| crystal | case | theory | remark | result |
|---|---|---|---|---|
| clean Co(0001) | surface Co atom (bonded to H and 9 Co, and to 2 B of the adsorbate; level with the adsorbate-free surface's top heavy atom) beside reacted B2H6 (split into B2H5 (on Co) and H (on Co)), coverage 1.19 per nm² | r2SCAN+rVV10 | other products may be lower | bond length Co-H 1.74 Å; shortest bond length Co-Co 2.41 Å; longest bond length Co-Co 2.52 Å; bond length Co-B (to the adsorbate) 2.10 Å |
| clean Si-Co-Si trilayer-terminated CoSi2(111) | surface Co atom (bonded to H and 7 Si; 0.6 Å below the adsorbate-free surface's top heavy atom) beside reacted SiH3(NiPr2) (split into C6H16NSi (on Co and Si) and H (on Co and Si)), coverage 0.91 per nm² | r2SCAN+rVV10 | other products may be lower | bond length Co-H 1.60 Å; shortest bond length Co-Si 2.22 Å; longest bond length Co-Si 2.37 Å |